MgScAlO4 (R3m), (10-11)-oriented surface / r2SCAN+rVV10 / γ_surf 1.49 J/m2
Zr4Se (P2/c) / r2SCAN meta-GGA / magnetic moment per atom 0.00 μ_B/atom
AlSiCN (Pmn21), carriers: holes, per-atom: 0.05 / r2SCAN meta-GGA / r2SCAN-calculated critical temperature for superconductivity at a hole doping level of 0.05 per atom 1.3 K / anisotropic Tc at a doping of 0.05 holes per atom (r2SCAN) 1.3 K / λ (r2SCAN, 0.05 holes/atom) 0.371 / logarithmic average phonon frequency ω_log at 0.05 holes per atom in r2SCAN 52.5 meV
ZrGeO4 (zirconium germanate) (I41/a) / r2SCANh, of the electrons alone, at long wavelengths / optical birefringence 0.053 / optical index n 2.077
Mg3NiO4 (R-3m), wavelength: 193 / HSE06 hybrid DFT / real part of the complex refractive index at 193 nm from HSE06 bands 2.05 / birefringence at 193 nm from the HSE06 band structure 0.055
MgTi3N (Pm-3m) / r2SCAN meta-GGA / London magnetic penetration depth of the defect-free crystal (r2SCAN plus any SOC correction) 71 nm / r2SCAN superconducting coherence length in the clean limit, including any spin-orbit correction 2281 nm / λ⟨ω²⟩ (r2SCAN, with any SOC correction) 312 meV² / ω_log 23.8 meV
La2CoSb4 (P-4m2) / r2SCAN meta-GGA / lowest intraband plasma frequency over all polarization directions 0.88 eV / highest Drude plasma frequency along any direction 4.49 eV / ωp,a 4.49 eV / ħω_p,b 4.49 eV / intraband plasma frequency for c-axis polarisation 0.88 eV / vF (rms) 6.00 10⁵ m/s
Bi2TiO5 (Cmc21) / r2SCAN meta-GGA / cell volume per atom 15.5 Å^3/atom
HfAs (P213) / the Boltzmann equation for a metal (r2SCAN, scaled by Ziman's formula, with PBEsol's spin-orbit correction) / phonon-limited electrical resistivity at 77 K from the Ziman formula 3.59 uOhm cm
CaCdO2 (P4/mmm) / HSE06 with spin-orbit coupling where it matters, at 300 K / valence-band DOS effective mass md* from HSE06 2.59 mₑ
ordered BeSe0.75S0.25 (P-4m2) / r2SCAN+rVV10 / bulk modulus 85 GPa
ordered Mg0.5Zn0.5O (P3m1), (10-10)-oriented surface / r2SCAN meta-GGA / γ_surf 1.31 J/m2
Ca5GeSi2 (I4/mcm) / r2SCAN meta-GGA / cell volume per atom 27.1 Å^3/atom
IrAg7 (Fm-3m) / r2SCAN meta-GGA / shear elastic modulus 36 GPa / modulus of elasticity 98 GPa
Tc2N (P63/mmc) / GGA-PBEsol / magnetic moment per atom 0.00 μ_B/atom
Pd3AgBi (Cm), (11-2)-oriented surface / r2SCAN+rVV10 / γ_surf 1.25 J/m2